DFT results

When the ordered Hf0.5Zr0.5O2 (110) surface (space group I41/a) (3.6 Å thick) is calculated with DFT (PBE), the conduction band minimum below the vacuum level is 2.4 eV.